First-principles data

Formula	Space group	Functional	Result
orthorhombic PtAuZn2	#25	DFT (r2SCAN)	N_5d(EF) of Pt in states/(eV·Pt atom) 0.20; N_5d(EF) of Au in states/(eV·Au atom) 0.064; N_3d(EF) of Zn in states/(eV·Zn atom) 0.007
monoclinic K2U2TiTe6	#12	r2SCAN+rVV10	m(U) 2.45 Bohr magnetons; m(Ti) 0.94 Bohr magnetons
monoclinic AlOF	#14	r2SCAN shifted to the HSE06 gap	index of refraction at 15° to the a-axis for a wavelength of 589 nm 1.51; b-axis refractive index at 589 nm 1.52; refractive index n for 589 nm light polarised at 29° to the c axis 1.53
tetragonal CrNiIr2	#139	DFT (r2SCAN)	total magnetic moment per atom 0.12 Bohr magnetons per atom